NiAl [Pm-3m], O bound to the Al vacancy, O coordinated by 4 Al and 1 Ni, one Ni displaced from its lattice site onto the Al sublattice by DFT (r2SCAN) => O vibrational energy ħω (lowest of three modes, frozen host lattice) 39 meV, second-lowest of the three local vibrational mode energies of O (host atoms fixed) 44 meV, highest vibrational mode energy ħω of O (host atoms fixed) 51 meV